Simulation summary

* AlZn7 [Fm-3m]: GGA-PBEsol enthalpy of formation 0.03 eV per atom
* half-Heusler SnIrNb: PET-OMAD-S (machine-learned potential) (remark: without LO-TO splitting) highest phonon wavenumber at q = 0 (without LO–TO splitting) 193 cm-1
* MgHfCuIn [Imm2]: AM05 N(E) within ~0.4 eV of EF 0.384 states/eV per atom
* Ir2Nb3Zr3 [Pmm2], using the Ti3Nb3Ir2 cell parameters: GGA-PBEsol ρ(300 K) 26.7 μΩ-cm